First-principles data

[r²SCAN+rVV10 on rev-vdW-DF2 geometries] bare tetragonal SrTiO3(001), SrO-ended, ordered monolayer of the amine C8H19N (R-NH2 → RNH2*, R = octyl) (remark: this kind of calculation missed its lab check): coverage Γ with the lowest energy per adsorbed molecule (3.3 or 4.95) = 3.30 molecules/nm²
[ωB97M-V//r²SCAN+rVV10] m-HfO2(-111) (clean), reaction SiMe3Cl → SiMe3* + Cl* (dissociative adsorption), A = 1.31 nm² per surface cell (remark: r2SCAN+rVV10 missed its lab check on barriers; a lower path may exist; the product has a lower form): reverse barrier = 1.86 eV
[HSE06 on r²SCAN geometries] In-Ga-O in the amorphous phase (In:Ga at. ratio 2:1), In atom (bonded to 6 O; 3.13 Å from the defect) at interstitial H (charge -1; as a hydroxyl; nearest metals In at 2.5 Å, Ga at 2.7 Å, In at 2.8 Å, In at 2.8 Å and Ga at 2.9 Å) (remark: such values missed their lab check, which had only other elements; a learned potential made the glass; it may ionize in a larger cell; metals trap two of the electrons, and in HSE06 such forms are almost never as stable as charge +1; includes a lasting rearrangement of the glass): QCC C_Q for In-115 = -179 MHz
[HSE] hafnon (hafnium silicate), Si-site P adjacent to Hf-site Ti (PSi–TiHf), charge 0, spin 1/2, about C2v symmetry, nucleus: O with 1 Si at 1.62 Å, 1 Hf at 2.10 Å and 1 Ti at 2.14 Å, 2.14 Å from the atom with the most spin, mean of 2 alike: isotropic part of the ¹⁷O hyperfine tensor = 1.95 MHz, anisotropic ¹⁷O hyperfine coupling constant b (A∥ = a + 2b) = -1.63 MHz, net spin within the atom's Voronoi cell = 0.009 electrons
[r²SCAN on r²SCAN+rVV10 geometries] non-crystalline LaAlO3, reaction La-O + H2 → La-H + H-O of one molecule with one La-O bond, for cleavage of one typical La–O bond of length 2.68 Å, La center bound to 6 O, departing O bound to 1 Al and 3 La, angles at O of 92°, 100° and 141° to the bond (remark: not checked against measurements; a learned potential made the glass; other bonds change too; the search is unsure in glasses with a metal): pre-reactive complex energy relative to the separated reactants (free molecule and empty glass) = 0.99 eV
[r²SCAN + T-matrix and Boltzmann transport] diamond-cubic germanium (space group Fd-3m), Nb at a substitutional site (NbGe), charge-neutral, 1 unpaired spin, Nb relaxed off-center to an interstitial-like position next to a vacancy, 1 × 10²⁰ defects per cm³ (remark: this method missed its lab check; leaves out scattering by the defect's spin or reorientation; rough, as its electronic state depends on the k-points): average phonon-defect scattering rate at 0.5 THz due to force-constant changes only = 0.096 ns⁻¹, average phonon-defect scattering rate at 1 THz due to force-constant changes only = 2.0 ns⁻¹, average phonon-defect scattering rate at 1.5 THz due to force-constant changes only = 58 ns⁻¹, average phonon-defect scattering rate at 2 THz due to force-constant changes only = 79 ns⁻¹, average phonon-defect scattering rate at 3 THz due to force-constant changes only = 140 ns⁻¹, average phonon-defect scattering rate at 4 THz due to force-constant changes only = 170 ns⁻¹
[HSE] wurtzite aluminum nitride, Al-site Zn adjacent to Al-site Zn (ZnAl–ZnAl), charge -1, spin 1/2, about Cs symmetry, nucleus: N with 4 Al at 1.88 to 1.90 Å, 2.95 Å from the atom with the most spin, mean of 2 alike: site-projected net spin of p character (PAW sphere) = 0.013 electrons
[HSE] h-BN (space group P63/mmc), Si on B's site next to a vacancy of B, at the measured lattice, charge -3, spin 1/2, about C1 symmetry, nucleus: Si with 3 N at 1.69 to 1.80 Å, part of the defect and with the most spin (remark: the isotropic part lacks core polarization): isotropic hyperfine interaction with the ²⁹Si nucleus = -722 MHz, anisotropic part b of the silicon-29 hyperfine interaction (where A∥ = a + 2b) = -58.8 MHz
[r²SCAN+rVV10//rev-vdW-DF2] reaction Al(Me-amd)(C2H5)2* → Al(Me-amd)(C2H5)* + C2H5* on Al-terminated NiAl(100), Me-amd: N,N'-dimethylacetamidinate (remark: this method puts whole depositions too far uphill; a bond is so stretched that an adsorbate may be little more than its pieces): reaction energy at infinite separation of the adsorbed species = -0.52 eV
[PBEsol on r²SCAN+rVV10 geometries] perovskite BaTiO3 with 2 K on the Ba site and 2 Nb on the Ti site in 8 formula units, one quasirandom supercell, relaxed to zero stress, Cm, pseudocubic axes chosen so that a ≤ b ≤ c (remark: this method missed its lab check): optical dielectric constant along the a axis = 5.96, optical dielectric constant along the b axis = 5.96, ε_∞ (E ∥ c) = 5.58
[r²SCAN ΔSCF on r²SCAN+rVV10 geometries] OH-terminated bixbyite In2O3(111) with a bridging OH density of 3.4 nm⁻², surface In atom (bonded to 5 O, and to N of the adsorbate; 1.6 Å below the adsorbate-free surface's top heavy atom) beside the adsorbed product of the step O-H* + SiH(NMe2)3 → O-SiH(NMe2)2* + HNMe2, coverage 0.56 × 10¹⁴ cm⁻² (remark: its lab check passed, but had no case like this; the product may have lower forms): E_B(In 3d5/2) − E_B(substrate In 3d5/2) = 0.26 eV, initial-state part of BE(In 3d5/2) − BE(substrate In 3d5/2) = 0.27 eV, final-state (screening) contribution to the In 3d5/2 binding energy shift from the substrate line = -0.01 eV
[HISS] interstitial hydrogen close to the interface of a-HfO2 on 1L WS2, 0.4 Å deep on the ML WS2 side of interface 1, +1 charge state bonded to 1 O, -1 charge state bonded to 1 Hf (remark: one site in one model; a metastable level in HSE06; its depth differs with its charge; the same calculation in HSE06 missed its lab check): trap level E_t(0/-1) measured from E_V of the WS2 monolayer = 0.74 eV